PbBrF (P4/nmm) by SCAN, Reuss's bound, as under hydrostatic pressure -> bulk modulus B 35 GPa
AgTe (No. 62), lattice parameters and atomic positions from r2SCAN+rVV10 by LAK (remark: it relaxed far from the starting structure) -> computed energy gap 0.67 eV [experiment: band gap 0.73 eV (orthorhombic)]
hexagonal sodium antimonide, lattice parameters and atomic positions from r2SCAN+rVV10 by evGW0 -> computed direct band gap 1.60 eV [experiment: band gap 1.1 eV (hexagonal, n-type photocathode)]
WAl4 (Cm) by BEEF-vdW, with its ensemble's spread -> formation energy -0.14 eV atom⁻¹